Calculated properties

According to r²SCAN on HSE06 geometries, carbon on the oxygen site adjacent to yttrium on the aluminum site in corundum (Al₂O₃) (charge +3, spin 1/2, about C1 symmetry, nucleus: O with 4 Al at 1.84 to 1.96 Å, 2.52 Å from the atom with the most spin) (remark: in a test radical the isotropic part was over 25% off the all-electron value) has an isotropic part of the ¹⁷O hyperfine tensor of -16.7 MHz and a ¹⁷O dipolar hyperfine coupling T (A∥ = a_iso + 2T) of -6.59 MHz.
At the harmonic transition-state theory on rev-vdW-DF2 level, the reaction Al(CH3)3F* → Al(CH3)3* + F* on Al/Ru-terminated RuAl(110) (remark: this method missed its lab check on barriers; only an estimate, as no saddle converged) shows a 300 °C reverse rate constant per site at unit coverages, log10(k/s⁻¹) of 9.0.
At the r²SCAN+rVV10 on rev-vdW-DF2 geometries level, an ordered monolayer of the phosphonic acid C11H25O4P (R-PO(OH)2 → RPO3H* + H*, R = 11-hydroxyundecyl, H* on a surface anion) on rutile SnO₂, clean (110) surface (Γ = 4.66 molecules nm⁻², 2/cell) (remark: not checked against measurements; sensitive to the slab's thickness; not every molecule is bonded to the surface; a proton has passed between the heads, so the equation gives their average form) shows an energy of reaction per attached molecule starting from the unfunctionalised substrate and the gas (negative if downhill) of -3.87 eV.
At the binary-encounter-Bethe (BEB) theory on G0W0 levels//ωB97X-D3(BJ) level, gaseous Li(O2CH) (name: (formato)lithium) (remark: not checked against measurements) shows a Maxwell-averaged electron ionisation rate coefficient ⟨σv⟩ at T_e = 2 eV of 1.5e-16 m³/s, a Maxwell-averaged electron ionisation rate coefficient ⟨σv⟩ at T_e = 3 eV of 1.3e-15 m³/s, a Maxwell-averaged electron ionisation rate coefficient ⟨σv⟩ at T_e = 5 eV of 8.6e-15 m³/s and a Maxwell-averaged electron ionisation rate coefficient ⟨σv⟩ at T_e = 10 eV of 4.5e-14 m³/s.
At the PBEsol on rescaled r²SCAN geometries level, a free-standing 0.55 nm diameter [110] nanowire of W₂N (tungsten nitride) (I4₁/amd) (12 atoms per unit cell, composition W₈N₄) (remark: partly reconstructed from the ideal cut; functionals differ widely on its moments; its moments gain little, and may vanish with more k-points) shows a DOS at E_F of 0.614 states/(eV atom).
At the DFT-HSE06 level, sulfur on the oxygen site in ordered Hf₀.₅Zr₀.₅O₂ (Pc) (polar orthorhombic phase, Hf and Zr in alternate (001) planes, charge +1, spin 1/2, on the O site with 2 Hf and 1 Zr at a mean 2.11 Å, about C1 symmetry, nucleus: O with 2 Zr at 2.14 to 2.28 Å and 2 Hf at 2.15 to 2.30 Å, 2.75 Å from the atom with the most spin) (remark: this charge is never the stable one) shows an isotropic part of the ¹⁷O hyperfine tensor of -17.0 MHz, a ¹⁷O dipolar hyperfine coupling T (A∥ = a_iso + 2T) of -9.18 MHz, a nuclear quadrupole coupling constant of ¹⁷O of 1.05 MHz, an electric field gradient asymmetry parameter of 0.81, a ∫(ρ↑ − ρ↓) dV over the atom's Voronoi cell of 0.056 electrons and a s contribution to the site's PAW-sphere spin magnetisation of 0.002 electrons.
According to LAK with a full core hole on r²SCAN geometries, an O atom (neighbours Zn at 1.92 Å (which has 4 O), In at 2.12 Å (6 O), Zn at 2.16 Å (5 O), In at 2.16 Å (5 O)) in non-crystalline In–Ga–Zn oxide with [In]:[Ga]:[Zn] = 5:1:6 (quenched, defect-free, sample ID 7, 1 eV broadening applied, energy calibrant: measured ZnO peak) (remark: not checked against measurements; a learned potential made the glass) has an O K-edge XAS peak cross-section (1st of 3 peaks) of 0.78 Mb, a σ_peak (O K-edge, 2nd of 3 peaks) of 0.77 Mb and an O K-edge NEXAFS cross section at the 3rd of 3 maxima of 0.40 Mb.
At the DFT-r2SCAN level, an excess Co atom in BPSG with B:P:Si = 3:2:14 (charge state -1, ground-state site in each structural model, averaged over models) (remark: the glass is a bond-switching model) shows a Bader charge of Co of 0.95 e and a net magnetic moment (spin) of 2 μB.
At the DFT-HSE06 level, Ca on Ga's site next to Li on Ga's site in β-Ga2O3 (C2/m) (charge 0, spin 1/2, on the Ga site with 4 O at a mean 1.84 Å and the Ga site with 6 O at a mean 2.00 Å, about C1 symmetry, nucleus: Li with 4 O at 1.77 to 2.29 Å, part of the defect, 2.47 Å from the atom with the most spin) shows a smallest-magnitude principal component of the ⁷Li HFC tensor of 3.12 MHz, a ⁷Li principal hyperfine coupling constant of intermediate magnitude of -3.48 MHz and a ⁷Li principal hyperfine coupling constant of largest magnitude of -3.72 MHz.
According to HSE06 ΔSCF on r²SCAN+rVV10 geometries, an N atom (in C12H29N3Ta; bonded to C and Ta) of the adsorbed product of the step O-H* + Ta(NtBu)(NEt2)3 → O-Ta(NtBu)(NEt2)2* + HNEt2 on amorphous HfO₂ surface with OH at an areal density of 6.7 nm⁻² (at a coverage of 0.84/nm²) (remark: its lab check passed, but had no case like this; one small patch, and a learned potential made the glass; the product may have lower forms) has a N 1s BE (vs. E_vac of the adsorbate-free surface, one-point calibration to experiment) of 400.93 eV.
According to optB88-vdW//rev-vdW-DF2, Zn(C₂H₅)₂ adsorbed on a (110) molybdenum surface already carrying 2.3 acetylacetonate groups per square nanometer (1.75 nm² cell, acac: acetylacetonate) (remark: the same calculation in rev-vdW-DF2 missed its lab check on clean surfaces; it may split as it lands; an adsorbed state may be short-lived; the layer has a lower arrangement that the search missed; the clean surface's cell may differ in width) has a change in adsorbate binding energy from the clean surface (positive = weakened, negative = strengthened) of 0.50 eV.
According to DFT-r2SCAN, substitutional Co on Si sites at the (114)[11̄0] symmetric tilt grain boundary of C11b-WSi₂ (Si substitutional site, 2.6 Å off the boundary plane, 1 solute/0.82 nm²) (remark: not checked against measurements; may not be fully relaxed) has an E_seg relative to a substitutional site in bulk WSi₂ (negative if bound) of -0.73 eV.
At the PBEsol on HSE06 geometries level, zinc at a substitutional site adjacent to sodium in an interstitial position in diamond cubic Si (Fd3̄m) (charge 0, spin 1/2, about Cs symmetry, nucleus: Si with 4 Si at 2.35 to 2.36 Å, 6.05 Å from the atom with the most spin) (remark: probably depends on the cell's size; the isotropic part lacks core polarization) shows an A_iso(²⁹Si) of -4.96 MHz and a ²⁹Si anisotropic HFCC A_aniso (A∥ = A_iso + 2A_aniso) of -3.26 MHz.
At the r²SCAN+rVV10 level, W(CO)6 adsorbed on bare GaN(10-10) (coverage 1.01 per nm², intact) (remark: at best metastable, as a reacted form is lower in r2SCAN+rVV10) shows a shortest W_ads–Ga_surf bond distance of 2.98 Å, a shortest O_ads–Ga_surf bond distance of 2.05 Å, a shortest C_ads–N_surf bond distance of 1.38 Å, a largest change in W–C bond distance upon adsorption of 0.213 Å and a largest change in C–O bond distance upon adsorption of 0.128 Å.
According to DFT-r2SCAN, CdSe (F-43m) (in tension along [110], other stresses relaxed) has a transverse strain along [001] at 1% tensile strain of -0.8 %, a transverse strain along [001] at 2.5% tensile strain of -1.9 %, a transverse strain along [001] at 5% tensile strain of -4.1 %, a transverse strain along [001] at 7.5% tensile strain of -6.3 %, a transverse strain along [001] at 10% tensile strain of -8.8 % and a transverse strain along [001] at 12.5% tensile strain of -11.4 %.
At the harmonic transition-state theory on rev-vdW-DF2 level, the reaction HI* → H* + I* on Ru(0001) precovered with 1.3 dmbd per nm² (1.59 nm² cell, dmbd: 2,3-dimethylbutadiene) (remark: this method missed its lab check on clean surfaces' barriers; any barrier to entering the layer is left out) shows a log10 of the reactive sticking probability at 300 °C, assuming no blocking by the layer of 0.0.
According to LAK ΔSCF on r²SCAN geometries, a Zn atom (neighbours O at 1.88, 1.89 and 1.95 Å; nearest metal Ga at 2.95 Å; 2.3 Å from the defect) at an O vacancy (charge +2; the missing O was bonded to 1 Ga and 3 Zn; nearest metals Zn at 2.2 Å, Zn at 2.3 Å, Zn at 2.3 Å, Ga at 2.7 Å and Zn at 3.2 Å) in non-crystalline In–Ga–Zn oxide with [In]:[Ga]:[Zn] = 1:1:2 (remark: not checked against measurements; a learned potential made the glass; without the cell's charged background, about 0.2 eV higher per unit of positive charge) has a Zn 2p binding energy relative to the average for zinc in the defect-free film of 0.93 eV.
At the DFT-PBEsol level, the band of the Si-N stretch of NH2 bonded to Si (mixed with the antisymmetric Si-N stretch of NH bonded to two Si; 4 modes per cell) at the reacting site before the step N-H* + Hf(NMe2)4 → N-Hf(NMe2)3* + HNMe2 on β-Si₃N₄(101̄0) with surface densities of 4.5 nm⁻² for NH₂ and 4.5 nm⁻² for NH (lateral cell size 1.3 nm²) (remark: not checked against measurements; rough, from few k-points) shows an IR band intensity per simulation cell (sum over both field directions parallel to the surface) of 64 km/mol.
According to optB88-vdW on rev-vdW-DF2 geometries, an ordered monolayer of the phosphonic acid C11H25O4P (R-PO(OH)2 → RPO3H* + ½ H2, R = 11-hydroxyundecyl) on pristine Ni(111) (Γ = 3.21 molecules nm⁻², 1/cell) (remark: not checked against measurements; noisy by about 0.05 eV) has a φ (uncoated substrate) of 5.38 eV.
According to HSE06 (relaxed in HSE06), interstitial H in amorphous In-Ti-O with an In/Ti atomic ratio of 5/1 (Δμ = 0 relative to ½H₂, E_F = CBM, sample 2 with 155 atoms) (remark: a learned potential made the glass; not checked against measurements) has a formation energy of the energetically most favourable site, charge +1 of -1.33 eV, a minimum formation energy across sites in the -1 charge state, excluding non-hydride configurations at -1 of 0.54 eV and a formation energy at the energetically preferred site for a hydroxyl beside a pair of trapped electrons, net charge -1 of -0.44 eV.
According to RPBE on rescaled r²SCAN geometries, a free-standing 0.48 nm thick (110) film of ScAl (Pm-3m) (2 atomic layers) (remark: not checked against measurements) has an energy ΔE above the bulk crystalline phase (T = 0 K) of 0.583 eV atom⁻¹ and an energy relative to bulk, normalised to the nominal surface area (T = 0 K) of 1.14 J/m^2.
At the DFT-r2SCAN level, the NbOI₂-type NbOCl₂ monolayer (at +4% strain along the halogen-bridged axis with the other axis held, in a form with the cell's two metals shifted opposite ways, on the polar form's lattice) (remark: not checked against measurements) shows a relative energy vs. the polar state of 6.76 meV per 8-atom cell.
According to DFT-HSE06, Cr migration by the interstitial mechanism in zinc-blende InP (F-43m) (path: the lowest for long-range travel, charge +1) (remark: the same calculation in r2SCAN missed its lab check) has a migration volume (positive if pressure raises the barrier) of -0.7 Å3, a dE_m/dε for in-plane biaxial strain, (001) plane (ε > 0 in tension, min. over orientations) of 3 meV/%, a strain derivative of the migration barrier for biaxial strain in the (001) plane (tensile positive), maximum over orientations of 3 meV/%, a smallest signed change in migration barrier per unit tensile strain over all orientations, uniaxial stress along [110] of 1 meV/% and an upper limit over orientations of the slope of hopping barrier versus tensile strain, uniaxial loading along [110] of 1 meV/%.
At the DFT-r2SCAN level, C diffusion along the coincidence interface of Ru(0001) with β-Si3N4(0001) (matched at 25:3 surface cells, rotated by 30°, Si3N4 strained by 2.6% and 2.6%) (remark: this method missed its lab check; an idealized interface) shows an E(substitutional C) − E(most stable C state there) of 1.38 eV and an E(C_i) − E(most stable C state there) of 0.00 eV.
According to DD-r²SCAN, aluminum on the titanium site in anatase (TiO₂) (overall spin moment 2 μB when the defect charge is +1, 1 μB when it is 0) (remark: the same atoms are lower as another defect; from an extrapolated curve; such values missed their lab check) has a relaxation energy in charge state +1, from the equilibrium geometry of charge state 0 of 1.09 eV and a dimensionless Huang–Rhys coupling constant S for the defect relaxing in charge state +1 from its charge 0 geometry of 25.
According to ωB97M-V//ωB97X-D3(BJ), the gas-phase dissociation La(NH2)(OEt)2⁺ → La(OEt)2 + NH2⁺ (remark: not checked against measurements) has a dissociation energy at 0 K of 7.57 eV.
At the PW6B95-D3(BJ)//ωB97X-D3(BJ) level, the gas-phase ligand metathesis Sb(N(CH₃)₂)3 + Si₂H₆ → SbH(N(CH₃)₂)2 + CH₃N(CH₃)SiH₂SiH₃ (remark: not checked against measurements) shows a heat of reaction ΔH at 298 K of -24.5 kJ mol⁻¹.
According to DFT-r2SCAN, an O atom (bonded to 3 Ga; 3.02 Å from the defect) at interstitial H (charge -1; as H on metal; nearest metals Ga at 1.5 Å, Ga at 2.5 Å, Ga at 2.8 Å, Ga at 2.9 Å and Ga at 2.9 Å) in amorphous Ga-Zn oxide (Ga:Zn = 5:1) (remark: not checked against measurements; a learned potential made the glass; usually not the lowest form at this charge; includes a lasting rearrangement of the glass; without the cell's charged background, about 0.2 eV higher per unit of positive charge; with the core hole its sign may differ) has an initial-state O 1s core-level shift (CLS) from the mean O binding energy in the defect-free film of 0.63 eV and an O 1s binding energy shift in the initial-state approximation, relative to the same atom without the defect of -0.06 eV.
According to DFT-HSE06, Ba on Sn's site in Zn2SnO4 (P4122) (remark: the carriers may be the host's own; a charge may not be stable; a further charge may be stable) has a most positive stable charge state of 3 e.
At the rev-vdW-DF2 level, a 5-atom Al cluster on α-cristobalite SiO2(101) with 2.4 OSiMe3 and 2.4 OH per nm² (unreacted with the surface) (remark: the same calculation in r2SCAN+rVV10 missed its lab check; may include a change of the surface itself; an atom lies within the surface; rests on an intact structure that is metastable against reacting with the surface; the flat form isn't level) shows a ΔE(upright or heaped − flat-lying) of -0.35 eV.
According to DFT-HSE06, vanadium on the silicon site adjacent to a missing carbon atom in 4H-SiC (P6₃mc) (lowest-energy configuration for each charge state) (remark: the spin is unsure; not checked against measurements) has an E(0/-) - E_VBM of 1.75 eV, a d(E_T − E_V)/dp, 0/-1 level of -3 meV/GPa and a linear pressure coefficient of E_CBM − ε(0/-1) of 6 meV/GPa.
At the r²SCAN+rVV10 level, a gain peak (mostly the antisymmetric C-H stretch of CH3 bonded to N; the 3rd highest in wavenumber of 5 such) in the infrared difference spectrum (after less before, reacting groups only, field normal to the surface, 20 cm-1 line width) of the step Hf(NMe2)4 → Hf(NMe2)3* + NMe2* on bare Al(111) surface (lateral cell size 1.1 nm²) (remark: not checked against measurements; the product may have lower forms) shows a gain in integrated IR intensity per cell, taken as that of one line of matching height of 22 km/mol.